First-principles data

HSE06 run on Cu6TiWTe8 (F-43m) finished: mass density = 6.31 g/cm³
r2SCAN run on Mg2Pt3O8 (P63mc) finished: mass density = 8.57 g/cm³, signed distance to the hull of all other phases (positive above) = 25 meV atom⁻¹, atomization energy per atom = 4.67 eV per atom
r2SCAN+U run on Pb3Zn3W2O12 (Ia-3d) finished: mass density = 8.53 g/cm³, signed distance to the hull of all other phases (positive above) = 17 meV atom⁻¹
r2SCAN run on Sr2HfO4 (Pbca) finished: mass density = 6.51 g/cm³, signed distance to the hull of all other phases (positive above) = 13 meV atom⁻¹, atomization energy per atom = 6.49 eV per atom
r2SCAN run on KSc2Te4 (R-3m) finished: mass density = 4.22 g/cm³, signed distance to the hull of all other phases (positive above) = 45 meV atom⁻¹, atomization energy per atom = 3.89 eV per atom, total DOS at the Fermi energy = 0.24 per eV per atom
r2SCAN+rVV10 run on NOF3 (Pa-3) finished: mass density = 2.34 g/cm³, signed distance to the hull of all other phases (positive above) = -134 meV atom⁻¹, atomization energy per atom = 2.63 eV per atom
HSE06 run on MnGaAl2Sb3Se (R3m) finished: mass density = 4.53 g/cm³, signed distance to the hull of all other phases (positive above) = 26 meV atom⁻¹
r2SCAN+rVV10 run on Mg3Si2Te6 (R-3) finished: mass density = 4.70 g/cm³, signed distance to the hull of all other phases (positive above) = -13 meV atom⁻¹, atomization energy per atom = 3.35 eV per atom
r2SCAN run on rhombohedral BiAlO3 (R3c) finished: mass density = 8.49 g/cm³, signed distance to the hull of all other phases (positive above) = 52 meV atom⁻¹, atomization energy per atom = 5.13 eV per atom; vs lab value: density = 8.201 g/cm³ (perovskite, from unit-cell volume)
r2SCAN+rVV10 run on Zn2AuGaTe4 (I-42m) finished: mass density = 6.53 g/cm³, atomization energy per atom = 2.88 eV per atom
r2SCAN run on LuCuTe2 (P3m1) finished: mass density = 7.50 g/cm³, signed distance to the hull of all other phases (positive above) = 37 meV atom⁻¹, atomization energy per atom = 4.16 eV per atom
r2SCAN run on Ta3Tc (P4/nmm) finished: mass density = 15.70 g/cm³, signed distance to the hull of all other phases (positive above) = 11 meV atom⁻¹, atomization energy per atom = 7.86 eV per atom, total DOS at the Fermi energy = 0.56 per eV per atom
r2SCAN run on BaPtGe (P213) finished: mass density = 8.59 g/cm³, signed distance to the hull of all other phases (positive above) = -177 meV atom⁻¹, atomization energy per atom = 4.89 eV per atom, total DOS at the Fermi energy = 0.205 per eV per atom
r2SCAN+U run on Ni2Ge3O8 (C2/m) finished: mass density = 5.79 g/cm³, signed distance to the hull of all other phases (positive above) = 78 meV atom⁻¹
r2SCAN run on Ru6Ag5Zn2Al2Ge3 (P4/mmm) finished: mass density = 9.86 g/cm³, signed distance to the hull of all other phases (positive above) = 25 meV atom⁻¹, atomization energy per atom = 4.37 eV per atom, total DOS at the Fermi energy = 0.47 per eV per atom
r2SCAN run on MoRu3Ge3Si (R3) finished: mass density = 9.42 g/cm³, signed distance to the hull of all other phases (positive above) = 111 meV atom⁻¹, atomization energy per atom = 5.36 eV per atom, total DOS at the Fermi energy = 0.68 per eV per atom